Calculated properties

Crystal; Space group; Theory; Result; measured
rhombohedral Bi₂O₄Sr; R-3m, no. 166; r2SCAN+rVV10; "lowest optical phonon frequency ω_opt(Γ) 43 cm⁻¹; highest zone-centre vibrational frequency including the LO shift 696 cm⁻¹; mean polar phonon frequency 221 cm⁻¹"; -
monoclinic Se₃Tl₂; C2/c, no. 15; r2SCAN+rVV10; "lowest optical phonon frequency ω_opt(Γ) -36 cm⁻¹; highest zone-centre vibrational frequency including the LO shift 245 cm⁻¹"; -
triclinic Be₂F₆NaRb; P1, no. 1; r2SCAN+rVV10; "lowest optical phonon frequency ω_opt(Γ) 62 cm⁻¹; highest zone-centre vibrational frequency including the LO shift 1003 cm⁻¹"; -
monoclinic Au₂Te₄ThTl₂; C2/m, no. 12; r2SCAN+rVV10; "lowest optical phonon frequency ω_opt(Γ) 13 cm⁻¹; maximum phonon frequency ω_max 156 cm⁻¹"; -
CdSb2S4; R-3m; r2SCAN+rVV10; "lowest optical phonon frequency ω_opt(Γ) 39 cm⁻¹; highest zone-centre vibrational frequency including the LO shift 285 cm⁻¹; mean polar phonon frequency 80 cm⁻¹"; -
monoclinic Nb₂ORb₂Se₅; P2₁, no. 4; r2SCAN+rVV10; "lowest optical phonon frequency ω_opt(Γ) 17 cm⁻¹; highest zone-centre vibrational frequency including the LO shift 621 cm⁻¹"; -
triclinic BaGa₂GeS₆; P1, no. 1; r2SCAN+rVV10; "lowest optical phonon frequency ω_opt(Γ) 59 cm⁻¹; highest zone-centre vibrational frequency including the LO shift 422 cm⁻¹; mean polar phonon frequency 79 cm⁻¹"; -
WRe; Pm-3m; r²SCAN; "lowest optical phonon frequency ω_opt(Γ) 71 cm⁻¹; frequency of the highest optical mode at q = 0 neglecting LO–TO splitting 71 cm⁻¹"; -
monoclinic F₂O₄SSn₂; C2/c, no. 15; r2SCAN+rVV10; "lowest optical phonon frequency ω_opt(Γ) 37 cm⁻¹; highest zone-centre vibrational frequency including the LO shift 1236 cm⁻¹; minimum principal static dielectric constant εs,min 12.90"; -
hexagonal HNbP₄Si₂; P6₃/mmc, no. 194; r2SCAN+rVV10; "lowest optical phonon frequency ω_opt(Γ) 20 cm⁻¹; highest zone-centre vibrational frequency including the LO shift 1097 cm⁻¹"; -
tetragonal BrLaO; P4/nmm, no. 129; r2SCAN+D4; "lowest optical phonon frequency ω_opt(Γ) 93 cm⁻¹; highest zone-centre vibrational frequency including the LO shift 529 cm⁻¹; minimum principal static dielectric constant εs,min 11.12"; -
cubic Cl₆Cs₂RbY; Fm-3m, no. 225; r2SCAN+rVV10; "lowest optical phonon frequency ω_opt(Γ) -51 cm⁻¹; highest zone-centre vibrational frequency including the LO shift 313 cm⁻¹"; -
tetragonal AgBTe₂; I-42d, no. 122; r2SCAN+rVV10; "lowest optical phonon frequency ω_opt(Γ) 28 cm⁻¹; highest zone-centre vibrational frequency including the LO shift 530 cm⁻¹"; -
cubic B₆La; Pm-3m, no. 221; r²SCAN; "lowest optical phonon frequency ω_opt(Γ) 191 cm⁻¹; frequency of the highest optical mode at q = 0 neglecting LO–TO splitting 1256 cm⁻¹"; highest zone-centre phonon = 1256 cm⁻¹ (single crystal, A1g mode, highest of the Raman-active modes, Raman scattering)
LiBiS2; C2/m; r2SCAN+rVV10; "lowest optical phonon frequency ω_opt(Γ) 58 cm⁻¹; highest zone-centre vibrational frequency including the LO shift 319 cm⁻¹; mean polar phonon frequency 63 cm⁻¹"; -
trigonal BaMg₂Sb₂; P-3m1, no. 164; r2SCAN+rVV10; "lowest optical phonon frequency ω_opt(Γ) 73 cm⁻¹; highest zone-centre vibrational frequency including the LO shift 265 cm⁻¹; mean polar phonon frequency 117 cm⁻¹"; -
hexagonal Cl₃La; -; r2SCAN+rVV10; "lowest optical phonon frequency ω_opt(Γ) 84 cm⁻¹; highest zone-centre vibrational frequency including the LO shift 258 cm⁻¹"; -
tetragonal CuLu₂Y; P4/mmm, no. 123; GGA-PBEsol; "lowest optical phonon frequency ω_opt(Γ) 70 cm⁻¹; frequency of the highest optical mode at q = 0 neglecting LO–TO splitting 128 cm⁻¹; frequency of Y vibrating in phase with its periodic images 95 cm⁻¹"; -
Li2ThP2; P-3m1; r2SCAN+rVV10; "lowest optical phonon frequency ω_opt(Γ) 161 cm⁻¹; highest zone-centre vibrational frequency including the LO shift 435 cm⁻¹; mean polar phonon frequency 188 cm⁻¹"; -
orthorhombic I₃LiNa₂; Cmc2₁, no. 36; r2SCAN+rVV10; "lowest optical phonon frequency ω_opt(Γ) 23 cm⁻¹; highest zone-centre vibrational frequency including the LO shift 310 cm⁻¹; mean polar phonon frequency 117 cm⁻¹"; -
RbAuTe; Pmma; r2SCAN+rVV10; "lowest optical phonon frequency ω_opt(Γ) 40 cm⁻¹; highest zone-centre vibrational frequency including the LO shift 207 cm⁻¹"; -
LiSrAs; P63/mmc; r2SCAN+rVV10; "lowest optical phonon frequency ω_opt(Γ) 93 cm⁻¹; highest zone-centre vibrational frequency including the LO shift 413 cm⁻¹"; -
rhombohedral Cd₂P₂Se₆; R-3, no. 148; r2SCAN+rVV10; "lowest optical phonon frequency ω_opt(Γ) 29 cm⁻¹; highest zone-centre vibrational frequency including the LO shift 461 cm⁻¹"; -
monoclinic Cl₂O₄Sr; C2/m, no. 12; r2SCAN+rVV10; "lowest optical phonon frequency ω_opt(Γ) 69 cm⁻¹; highest zone-centre vibrational frequency including the LO shift 902 cm⁻¹"; -
rhombohedral CuMg₂S₄Sb; R3m, no. 160; r2SCAN+rVV10; "lowest optical phonon frequency ω_opt(Γ) 46 cm⁻¹; highest zone-centre vibrational frequency including the LO shift 366 cm⁻¹; lowest polar phonon frequency 46 cm⁻¹; static birefringence 2.55"; -
monoclinic Ca₅P₈; C2/m, no. 12; r2SCAN+rVV10; "lowest optical phonon frequency ω_opt(Γ) 96 cm⁻¹; highest zone-centre vibrational frequency including the LO shift 499 cm⁻¹"; -
rhombohedral BBe₂F₂KO₃; R-3c, no. 167; r2SCAN+rVV10; "lowest optical phonon frequency ω_opt(Γ) 61 cm⁻¹; highest zone-centre vibrational frequency including the LO shift 1414 cm⁻¹"; -
Rb2At6IBr; P1; r2SCAN+rVV10; "lowest optical phonon frequency ω_opt(Γ) 17 cm⁻¹; highest zone-centre vibrational frequency including the LO shift 136 cm⁻¹"; -
monoclinic HgLi₂Se₂; C2/m, no. 12; r2SCAN+rVV10; "lowest optical phonon frequency ω_opt(Γ) 49 cm⁻¹; highest zone-centre vibrational frequency including the LO shift 391 cm⁻¹"; -
tetragonal GaO₄P; I-4, no. 82; r2SCAN+rVV10; "lowest optical phonon frequency ω_opt(Γ) 146 cm⁻¹; highest zone-centre vibrational frequency including the LO shift 1174 cm⁻¹; mean polar phonon frequency 267 cm⁻¹"; -
KAs4O6I; P6/mmm; r2SCAN+rVV10; "lowest optical phonon frequency ω_opt(Γ) 45 cm⁻¹; highest zone-centre vibrational frequency including the LO shift 792 cm⁻¹; minimum principal static dielectric constant εs,min 7.14"; -
Sn2TeI2; R-3m; r2SCAN+rVV10; "lowest optical phonon frequency ω_opt(Γ) 40 cm⁻¹; highest zone-centre vibrational frequency including the LO shift 145 cm⁻¹; mean polar phonon frequency 41 cm⁻¹"; -